We ran DFT-PBEsol on tetragonal (P42/nmc) ZrO2 with N on 3.12% of the anion sites and compensating vacancies on 1.56% of the O sites (clamped to the polar phase's (001) plane at -2% biaxial strain, in its own lowest orientation, Zr32O61N2 cell) (remark: the same calculation in r2SCAN+rVV10 missed its lab check) and found that its ΔE relative to the polar Pca2_1 film is 1.0 meV per formula unit.
We ran DFT-PBEsol on the band of the Si-O stretch of OH bonded to Si (mixed with the bend of OH bonded to Si; motion of the slab's own bonds; the lower in wavenumber of 2 such; 2 modes per cell) at the reacting site before the step O-MoOCl3* + H2O → O-MoOCl2(OH)* + HCl (earlier: MoOCl4 binds at O-H and loses Cl as HCl) on (101) surface of α-cristobalite SiO2 with 4.9 Q³ silanols/nm² (supercell cross-section 1.6 nm²) (remark: such values missed their lab check in r2SCAN+rVV10; less sure, as it couples to atoms that were held) and found that its mean harmonic wavenumber weighted by IR intensity is 863 cm-1.
When Rh(Al) in rhombohedral AlLaO3 (R-3c) is calculated with DD-RSH-CAM (remark: the carriers may be the host's own; a charge may not be stable), the highest stable defect charge state is 4 e.
We ran r²SCAN+rVV10 on polar orthorhombic (Pca21) Hf0.5Zr0.5O2 with Y on 6.25% of the cation sites and W on 3.12% of the cation sites (stress-free, one quasi-random Zr15Hf14Y2WO64 cell, single domain, axis 1 the long one and 3 along the polarization as counted from fluorite) (remark: not checked against measurements) and found that its piezoelectric coefficient e33 is -1.58 C/m2, its piezoelectric coefficient e31 is -1.81 C/m2, its piezoelectric coefficient e32 is -1.70 C/m2, its piezoelectric coefficient e15 is -0.25 C/m2 and its piezoelectric coefficient e24 is 0.68 C/m2.